crystal; space group; functional; ΔEf [eV/atom]
ordered In₀.₈Ga₀.₂P₀.₂Sb₀.₈; R3m; HSE; -0.17